1. ordered Cd0.75Zn0.25Se0.75Te0.25(010) surface (Cm, #8), 10.7 Å thick: HISS electron affinity 3.82 eV